Simulation summary

Compound & System & Method & Remark & Result \\
\hline
Si–H bond cleavage by H2O in the Si(GeH$_3$)F$_2$–H cluster model of SiGe in aqueous solution & associative reaction in pure water with 3 more waters included explicitly & LC-ωPBE-D3(BJ)/SMD//B3LYP-D4 & this method missed its lab check & overall free-energy barrier ΔG‡ (25 °C, largest climb from the reactants or any earlier minimum) 66.9 kJ/mol; log10 of the pseudo-first-order Eyring rate constant per bond in s⁻¹ at 25 °C in pure water 1.1 \\
aqueous-phase reaction of H$_3$PO$_4$, aided by H$_3$O⁺, with the silicon nitride model compound Si(NHSiH$_3$)$_2$F-NHSiH$_3$ to break the Si–N bond & 3 additional explicit water molecules, 1 M preassociated etchant, associative pathway & PBE0-D3(BJ)/SMD//B3LYP-D4 & this method missed its lab check; ωB97M-V's Si-N barriers are far below those from measured etch rates & overall free-energy barrier ΔG‡ (25 °C, largest climb from the reactants or any earlier minimum) 22.0 kJ/mol; decadic logarithm of the Eyring–Polanyi rate per bond in s⁻¹ at 25 °C with the pre-formed etchant complex at 1 mol dm⁻³ 8.9 \\
Si-Cl cleavage by H2O(l) in SiCl$_3$-Cl & associative reaction in pure water with 3 more waters included explicitly & LC-ωPBE-D3(BJ)/SMD//B3LYP-D4 & this method missed its lab check & overall free-energy barrier ΔG‡ (25 °C, largest climb from the reactants or any earlier minimum) 50.9 kJ/mol; log10 of the pseudo-first-order Eyring rate constant per bond in s⁻¹ at 25 °C in pure water 3.9 \\
the aqueous cleavage of the Si-C bond of Si(OH)3-CH2Cl (a cluster model of a low-k film, as made or after a plasma) by water & 3 further explicit waters, in pure water, associative path & ωB97M-V/SMD//B3LYP-D4 & this method missed its lab check & overall free-energy barrier ΔG‡ (25 °C, largest climb from the reactants or any earlier minimum) 170.8 kJ/mol; log10 of the pseudo-first-order Eyring rate constant per bond in s⁻¹ at 25 °C in pure water -17.1 \\
the aqueous cleavage of the Sn-O bond of Sn(OH)3-OIn(OH)2(H2O) (a cluster model of an oxide of In, Ga, Zn or Sn, such as IGZO or ITO) by HF & 3 further explicit waters, etchant at 1 mol/L, a path on which the metal first binds the new group & LC-ωPBE-D3(BJ)/SMD//B3LYP-D4 & this method missed its lab check; the metal has fewer neighbors than in many solids, so may react far more easily than its film; the metal may hold too few waters; ωB97M-V's barriers on metals are below measured ones; forms with a further bridge, which can be much lower, were left out & overall free-energy barrier ΔG‡ (25 °C, largest climb from the reactants or any earlier minimum) 53.1 kJ/mol; per-bond log10 TST rate (rate in s⁻¹) for 1 M etchant at T = 25 °C 3.5 \\
Si–O bond cleavage in Si(OH)F$_2$-OSiH$_3$ (a cluster model of SiO$_2$) by F⁻ in aqueous solution & 2 additional explicit water molecules, 1 M etchant, associative pathway, not the lowest path found & PBE0-D3(BJ)/SMD//B3LYP-D4 & this method missed its lab check & overall free-energy barrier ΔG‡ (25 °C, largest climb from the reactants or any earlier minimum) 71.6 kJ/mol \\
F⁻-induced Si–N bond scission in Si(NHSiH$_3$)$_3$-NH$_2$ (a cluster representing silicon nitride) in water & with 3 extra explicit water molecules and 1 M etchant, via an associative route & PBE0-D3(BJ)/SMD//B3LYP-D4 & this method missed its lab check; ωB97M-V's Si-N barriers are far below those from measured etch rates & overall free-energy barrier ΔG‡ (25 °C, largest climb from the reactants or any earlier minimum) 65.2 kJ/mol; per-bond log10 TST rate (rate in s⁻¹) for 1 M etchant at T = 25 °C 1.4 \\
Si–N bond cleavage in Si(CH$_2$SiH$_3$)(OH)$_2$-NHSiH$_3$ (a cluster model of SiCN) by HF in aqueous solution & with 3 extra explicit water molecules and 1 M etchant, via an associative route & ωB97M-V/SMD//B3LYP-D4 & this method missed its lab check; ωB97M-V's Si-N barriers are far below those from measured etch rates & overall free-energy barrier ΔG‡ (25 °C, largest climb from the reactants or any earlier minimum) 52.0 kJ/mol; per-bond log10 TST rate (rate in s⁻¹) for 1 M etchant at T = 25 °C 3.7; log_10 of the per-bond second-order Eyring rate constant (M⁻¹ s⁻¹) at 25 °C in the dilute limit 3.7 \\
Sc–O bond cleavage in Sc(OH)F(H$_2$O)-OSc(OH)$_2$(H$_2$O) (a cluster model of Sc$_2$O$_3$) by F⁻ in aqueous solution & pathway with the entering group first bound to the metal, at 1 M etchant with 3 more explicit waters & ωB97M-V/SMD//B3LYP-D4 & this method missed its lab check; the metal has fewer neighbors than in many solids, so may react far more easily than its film; the metal may hold too few waters; ωB97M-V's barriers on metals are below measured ones; forms with a further bridge, which can be much lower, were left out & overall free-energy barrier ΔG‡ (25 °C, largest climb from the reactants or any earlier minimum) 52.4 kJ/mol; per-bond log10 TST rate (rate in s⁻¹) for 1 M etchant at T = 25 °C 3.6 \\
the aqueous cleavage of the Si-O bond of Si(CH3)(OH)2-OSi(OH)3 (a cluster model of a low-k organosilicate) by water & 3 further explicit waters, in pure water, associative path & ωB97M-V/C-PCM//B3LYP-D4 & this method missed its lab check & overall free-energy barrier ΔG‡ (25 °C, largest climb from the reactants or any earlier minimum) 106.7 kJ/mol; log10 of the pseudo-first-order Eyring rate constant per bond in s⁻¹ at 25 °C in pure water -5.9 \\
aqueous cleavage of the Hf-N bond of Hf(NH2)3-NHHf(NH2)3 (a cluster model of a nitrogen-rich nitride of Hf) by HF with H3O⁺ & 3 more waters included explicitly, 1 mol dm⁻³ etchant with its components already associated, metal first takes up the new ligand & PBE0-D3(BJ)/SMD//B3LYP-D4 & this method missed its lab check; the metal has fewer neighbors than in many solids, so may react far more easily than its film; the metal may hold too few waters; ωB97M-V's barriers on metals are below measured ones; forms with a further bridge, which can be much lower, were left out & overall free-energy barrier ΔG‡ (25 °C, largest climb from the reactants or any earlier minimum) 41.3 kJ/mol; decadic logarithm of the Eyring–Polanyi rate per bond in s⁻¹ at 25 °C with the pre-formed etchant complex at 1 mol dm⁻³ 5.6 \\
GeH(SiH$_3$)(OH)-H + HO$_2$⁻ reaction (Ge-H oxidation in water, cluster model of SiGe) & microsolvated by 3 additional waters, etchant at 1 mol L⁻¹, alternative to the lowest-energy path found, oxidation in a single step & DLPNO-CCSD(T)/CBS//B3LYP-D4 plus ωB97M-V/SMD solvation & this method missed its lab check; ωB97M-V's barriers for Ge and SiGe are far above those from measured etch rates & overall free-energy barrier ΔG‡ (25 °C, largest climb from the reactants or any earlier minimum) 109.4 kJ/mol \\
the aqueous cleavage of the Si-N bond of Si(NH2)3-NH2 (a cluster model of silicon nitride) by two HF & 3 further explicit waters, etchant at 1 mol/L, its parts already together, an alternative to the lowest path found, associative path & r2SCAN-D4/SMD//B3LYP-D4 & this method missed its lab check; ωB97M-V's Si-N barriers are far below those from measured etch rates & overall free-energy barrier ΔG‡ (25 °C, largest climb from the reactants or any earlier minimum) 42.8 kJ/mol \\
Si-Sn bond oxidation in SiGeSn (modeled as a Si(OH)$_3$-SnH$_3$ cluster) by peracetic acid (PAA) in aqueous solution & 3 extra explicit H2O, [etchant] = 1 M, multistep oxidation pathway & ωB97M-V/C-PCM//B3LYP-D4 & this method missed its lab check & overall free-energy barrier ΔG‡ (25 °C, largest climb from the reactants or any earlier minimum) 73.0 kJ/mol; per-bond log10 TST rate (rate in s⁻¹) for 1 M etchant at T = 25 °C 0.0 \\
wet chemical oxidation of the Ge-Si bond in SiGe (cluster model Ge(SiH$_3$)(OH)$_2$-SiH$_3$) by aqueous H$_2$O$_2$ & no further explicit waters, etchant at 1 mol/L, one-step oxidation & r2SCAN-D4/SMD//B3LYP-D4 & this method missed its lab check; B3LYP-D4 and ωB97M-V disagree, so the saddle may be misplaced; a lower path may exist; ωB97M-V's barriers for Ge and SiGe are far above those from measured etch rates & overall free-energy barrier ΔG‡ (25 °C, largest climb from the reactants or any earlier minimum) 88.9 kJ/mol; per-bond log10 TST rate (rate in s⁻¹) for 1 M etchant at T = 25 °C -2.8 \\
Si–N bond cleavage in Si(CH$_3$)(NH$_2$)$_2$-NHSiH$_3$ (a cluster model of SiCN) by HF together with H$_3$O⁺ in aqueous solution & associative mechanism, not the lowest pathway located, 3 additional explicit waters, preformed etchant complex at 1 mol/L & ωB97M-V/C-PCM//B3LYP-D4 & this method missed its lab check; ωB97M-V's Si-N barriers are far below those from measured etch rates & overall free-energy barrier ΔG‡ (25 °C, largest climb from the reactants or any earlier minimum) 41.8 kJ/mol \\
the aqueous cleavage of the Si-Br bond of SiH(SiH3)2-Br (a cluster model of silicon after a halogen's etch) by water (helped by HF) & 3 further explicit waters, etchant at 1 mol/L, an alternative to the lowest path found, direct path with no adduct & LC-ωPBE-D3(BJ)/SMD//B3LYP-D4 & this method missed its lab check & overall free-energy barrier ΔG‡ (25 °C, largest climb from the reactants or any earlier minimum) 46.0 kJ/mol \\
oxidative attack of aqueous H$_2$O$_2$, together with NH$_3$, on the Si–Ge bond of the SiGe model cluster Si(GeH$_3$)(OH)$_2$-GeH$_3$ & 1 mol dm⁻³ preassociated etchant, 3 further water molecules treated explicitly, oxidation in more than one elementary step & PBE0-D3(BJ)/SMD//B3LYP-D4 & this method missed its lab check; ωB97M-V's barriers for Ge and SiGe are far above those from measured etch rates & overall free-energy barrier ΔG‡ (25 °C, largest climb from the reactants or any earlier minimum) 40.6 kJ/mol; decadic logarithm of the Eyring–Polanyi rate per bond in s⁻¹ at 25 °C with the pre-formed etchant complex at 1 mol dm⁻³ 5.7 \\
reaction of H$_3$PO$_4$ with Si(OH)$_3$–OGe(OH)$_3$ (model compound for oxidized SiGe) that cleaves the Si–O linkage in aqueous solution & with 3 extra explicit water molecules and 1 M etchant, via an associative route & r2SCAN-D4/SMD//B3LYP-D4 & this method missed its lab check & overall free-energy barrier ΔG‡ (25 °C, largest climb from the reactants or any earlier minimum) 54.6 kJ/mol; per-bond log10 TST rate (rate in s⁻¹) for 1 M etchant at T = 25 °C 3.2 \\
the aqueous cleavage of the Si-H bond of Si(BH3⁻)(SiH3)(OH)-H (a cluster model of silicon with boron) by HF & 3 further explicit waters, etchant at 1 mol/L, an alternative to the lowest path found, dissociative path & r2SCAN-D4/SMD//B3LYP-D4 & this method missed its lab check; rough, as a constrained structure stands in for a saddle & overall free-energy barrier ΔG‡ (25 °C, largest climb from the reactants or any earlier minimum) 98.8 kJ/mol \\
the aqueous cleavage of the Al-O bond of Al(OH)2(H2O)-OAl(OH)2(H2O) (a cluster model of Al2O3) by water & 3 further explicit waters, in pure water, hydrolysis & ωB97M-V/C-PCM//B3LYP-D4 & this method missed its lab check; the metal has fewer neighbors than in many solids, so may react far more easily than its film; the metal may hold too few waters; ωB97M-V's barriers on metals are below measured ones; forms with a further bridge, which can be much lower, were left out & overall free-energy barrier ΔG‡ (25 °C, largest climb from the reactants or any earlier minimum) 30.9 kJ/mol; log10 of the pseudo-first-order Eyring rate constant per bond in s⁻¹ at 25 °C in pure water 7.4 \\
the aqueous cleavage of the Si-N bond of Si(NHSiH3)2F-NHSiH3 (a cluster model of silicon nitride) by HF with acetic acid & 3 further explicit waters, etchant at 1 mol/L, its parts already together, associative path & PBE0-D3(BJ)/SMD//B3LYP-D4 & this method missed its lab check; ωB97M-V's Si-N barriers are far below those from measured etch rates & overall free-energy barrier ΔG‡ (25 °C, largest climb from the reactants or any earlier minimum) 47.9 kJ/mol; decadic logarithm of the Eyring–Polanyi rate per bond in s⁻¹ at 25 °C with the pre-formed etchant complex at 1 mol dm⁻³ 4.4 \\
Si(OSiH$_3$)F$_2$–OSiH$_3$ + H2O (aqueous Si–O cleavage assisted by NH$_3$, SiO$_2$ cluster model) & 3 additional explicit water molecules, 1 M etchant, associative pathway, not the lowest path found & r2SCAN-D4/SMD//B3LYP-D4 & this method missed its lab check & overall free-energy barrier ΔG‡ (25 °C, largest climb from the reactants or any earlier minimum) 56.0 kJ/mol \\
Zr–O bond cleavage in ZrF$_3$-OZr(OH)$_3$ (a cluster model of ZrO$_2$) by H$_3$PO$_4$ in aqueous solution & pathway with the entering group first bound to the metal, at 1 M etchant with 3 more explicit waters & PBE0-D3(BJ)/SMD//B3LYP-D4 & this method missed its lab check; the metal has fewer neighbors than in many solids, so may react far more easily than its film; the metal may hold too few waters; ωB97M-V's barriers on metals are below measured ones; forms with a further bridge, which can be much lower, were left out & overall free-energy barrier ΔG‡ (25 °C, largest climb from the reactants or any earlier minimum) 55.1 kJ/mol; per-bond log10 TST rate (rate in s⁻¹) for 1 M etchant at T = 25 °C 3.1 \\
Ga–O bond cleavage in Ga(OH)$_2$(H$_2$O)-OGa(OH)$_2$(H$_2$O) (a cluster model of Ga$_2$O$_3$) by F⁻ in aqueous solution & pathway with the entering group first bound to the metal, at 1 M etchant with 3 more explicit waters & ωB97M-V/SMD//B3LYP-D4 & this method missed its lab check; the metal has fewer neighbors than in many solids, so may react far more easily than its film; the metal may hold too few waters; ωB97M-V's barriers on metals are below measured ones; forms with a further bridge, which can be much lower, were left out & overall free-energy barrier ΔG‡ (25 °C, largest climb from the reactants or any earlier minimum) 28.6 kJ/mol; per-bond log10 TST rate (rate in s⁻¹) for 1 M etchant at T = 25 °C 7.8 \\
breaking of the silicon–silicon bond in Si(SiH$_3$)(SnH$_3$)(OH)-SiH$_3$ (a molecular model of SiGeSn) by the HF$_2$⁻ ion in water & 3 additional explicit water molecules, 1 M etchant, associative pathway, not the lowest path found & ωB97M-V/C-PCM//B3LYP-D4 & this method missed its lab check; rough, as a constrained structure stands in for a saddle & overall free-energy barrier ΔG‡ (25 °C, largest climb from the reactants or any earlier minimum) 90.4 kJ/mol \\
Ge–H oxidation reaction between the germanium model cluster GeH(GeH$_3$)$_2$-H and HOCl in water & extra explicit H2O: 3, etchant: 1 mol/L, mechanism: one-step oxidation & ωB97M-V/SMD//B3LYP-D4 & this method missed its lab check; B3LYP-D4 and ωB97M-V disagree, so the saddle may be misplaced; ωB97M-V's barriers for Ge and SiGe are far above those from measured etch rates & overall free-energy barrier ΔG‡ (25 °C, largest climb from the reactants or any earlier minimum) 125.8 kJ/mol; per-bond log10 TST rate (rate in s⁻¹) for 1 M etchant at T = 25 °C -9.2; log_10 of the per-bond second-order Eyring rate constant (M⁻¹ s⁻¹) at 25 °C in the dilute limit -9.2 \\
the aqueous cleavage of the Si-N bond of SiF3-N(SiH3)2 (a cluster model of silicon nitride) by HCl & 3 further explicit waters, etchant at 1 mol/L, its parts already together, associative path & r2SCAN-D4/SMD//B3LYP-D4 & this method missed its lab check; ωB97M-V's Si-N barriers are far below those from measured etch rates & overall free-energy barrier ΔG‡ (25 °C, largest climb from the reactants or any earlier minimum) 51.9 kJ/mol; decadic logarithm of the Eyring–Polanyi rate per bond in s⁻¹ at 25 °C with the pre-formed etchant complex at 1 mol dm⁻³ 3.7 \\
splitting of the silicon model compound Si(SiH$_3$)$_2$(OH)-SiH$_3$ at the Si-Si bond by HF in water & 4 additional explicit water molecules, 1 M etchant, associative pathway, not the lowest path found & r2SCAN-D4/SMD//B3LYP-D4 & this method missed its lab check & overall free-energy barrier ΔG‡ (25 °C, largest climb from the reactants or any earlier minimum) 90.9 kJ/mol \\
aqueous Ge–O cleavage of GeH$_3$-OH by the HF/H$_3$O⁺ pair & 3 additional explicit water molecules, 1 M preassociated etchant, associative pathway & ωB97M-V/C-PCM//B3LYP-D4 & this method missed its lab check; rough, as its top isn't a saddle & overall free-energy barrier ΔG‡ (25 °C, largest climb from the reactants or any earlier minimum) 20.0 kJ/mol; decadic logarithm of the Eyring–Polanyi rate per bond in s⁻¹ at 25 °C with the pre-formed etchant complex at 1 mol dm⁻³ 9.3 \\
cleavage of the Si–O bond in Si(CH$_3$)(OH)$_2$-OSiH$_3$, a molecular model of low-k organosilicate glass, by aqueous H$_3$PO$_4$ + H$_3$O⁺ & 3 additional explicit water molecules, 1 M preassociated etchant, associative pathway & ωB97M-V/C-PCM//B3LYP-D4 & this method missed its lab check & overall free-energy barrier ΔG‡ (25 °C, largest climb from the reactants or any earlier minimum) 82.8 kJ/mol; decadic logarithm of the Eyring–Polanyi rate per bond in s⁻¹ at 25 °C with the pre-formed etchant complex at 1 mol dm⁻³ -1.7 \\
B-O bond-breaking reaction in wet etching of borosilicate glass (modeled as a B(OH)F-OSi(OH)$_3$ cluster) by aqueous H$_3$PO$_4$ & with 3 extra explicit water molecules and 1 M etchant, via an associative route & LC-ωPBE-D3(BJ)/SMD//B3LYP-D4 & this method missed its lab check & overall free-energy barrier ΔG‡ (25 °C, largest climb from the reactants or any earlier minimum) 52.6 kJ/mol; per-bond log10 TST rate (rate in s⁻¹) for 1 M etchant at T = 25 °C 3.6 \\